Q: What does EAM (force field) give for a (11-20) slab of Ni2AgAl3 (P3m1) (d_slab = 8.3 Å)?
A: The specific surface energy is 1.22 J/m^2.

Q: What does MACE-MPA-0 (machine-learned potential) give for a (100) slab of TiRhCu2 (I4/mmm) (d_slab = 3.6 Å)?
A: The specific surface energy is 1.72 J/m^2.

Task: estimate the r2SCAN meta-GGA result for a (010) slab of InCu3O2 (Cmce) (d_slab = 11.0 Å).
Answer: specific surface energy 0.19 J/m^2

Q: What does PET-OMat-S (machine-learned potential) give for a (10-10) slab of LuPtSn (P-62m) (d_slab = 6.4 Å)?
A: The specific surface energy is 1.17 J/m^2.

Q: What does SevenNet-0 (machine-learned potential) give for the (10-10) surface of Ag5Cu (P-3m1) (12.3 Å film)?
A: The specific surface energy is 0.74 J/m^2.

Q: What does optB86b-vdW give for a (110) slab of WO2 (Fm-3m) (d_slab = 13.8 Å) (remark: doubtful: it includes the strain energy of another functional's geometry)?
A: The specific surface energy is 1.11 J/m^2.

Q: What does HSE06 hybrid DFT give for the (110) surface of RuPtNiAl3 (P4mm) (6.4 Å film) (remark: doubtful: it includes the strain energy of another functional's geometry)?
A: The specific surface energy is 1.80 J/m^2.

Q: What does PET-OMAD-S (machine-learned potential) give for the (110) surface of ZnSiSb2 (I-42d) (10.7 Å film)?
A: The specific surface energy is 0.61 J/m^2.

Task: estimate the DFT (PBEsol) result for the (0001) surface of BiAs3 (R-3m) (7.3 Å film).
Answer: specific surface energy 0.24 J/m^2

Q: What does DFT (PBEsol) give for a (10-10) slab of Ta3Nb3Pt2 (R32) (d_slab = 8.4 Å)?
A: The specific surface energy is 2.78 J/m^2.

Task: estimate the vdW-DF2 result for a (0001) slab of Fe7Co2 (P-3m1) (d_slab = 21.8 Å) (remark: doubtful: it includes the strain energy of another functional's geometry).
Answer: specific surface energy 2.57 J/m^2

Task: estimate the r2SCAN meta-GGA result for the (111) surface of Co3Ni (Pm-3m) (4.0 Å film).
Answer: specific surface energy 2.24 J/m^2

Q: What does HSE12s give for a (101) slab of Y5PtAu4 (P4/mmm) (d_slab = 3.5 Å) (remark: doubtful: it includes the strain energy of another functional's geometry)?
A: The specific surface energy is 1.37 J/m^2.

Task: estimate the DFT (PBEsol) result for a (10-10) slab of Hf2As (P-62m) (d_slab = 6.2 Å).
Answer: specific surface energy 1.68 J/m^2

Task: estimate the r2SCAN meta-GGA result for a (010) slab of Sr2GeO4 (Fddd) (d_slab = 13.0 Å).
Answer: specific surface energy 1.07 J/m^2

Task: estimate the DFT (PBEsol) result for a (11-20) slab of In2Al2BAs5 (R3m) (d_slab = 8.0 Å).
Answer: specific surface energy 0.43 J/m^2

Task: estimate the HSE06 hybrid DFT result for a (100) slab of Ta4Mo (I4/m) (d_slab = 14.6 Å) (remark: doubtful: it includes the strain energy of another functional's geometry).
Answer: specific surface energy 3.12 J/m^2

Task: estimate the PBEsol+D3 result for a (100) slab of Ba2CaB2S6 (C2/m) (d_slab = 9.9 Å) (remark: doubtful: it includes the strain energy of another functional's geometry).
Answer: specific surface energy 0.67 J/m^2

Q: What does DFT (PBEsol) give for a (010) slab of Mg2Y3Au3Zn (Amm2) (d_slab = 6.5 Å)?
A: The specific surface energy is 1.35 J/m^2.

Q: What does MACE-MPA-0 (machine-learned potential) give for the (110) surface of TiAg2Al (P4/mmm) (6.3 Å film)?
A: The specific surface energy is 1.13 J/m^2.

Q: What does EAM (force field) give for the (100) surface of Pt5Ag4 (I4/mmm) (8.5 Å film)?
A: The specific surface energy is 1.80 J/m^2.

Q: What does DFT (PBEsol) give for the (010) surface of Ru5Pt2 (Immm) (9.5 Å film)?
A: The specific surface energy is 3.11 J/m^2.

Q: What does DFT (PBEsol) give for a (001) slab of BaCa2Sn (Cmcm) (d_slab = 9.0 Å)?
A: The specific surface energy is 0.62 J/m^2.

Q: What does DFT (PBEsol) give for a (110) slab of LaScAgGa (F-43m) (d_slab = 12.6 Å)?
A: The specific surface energy is 0.96 J/m^2.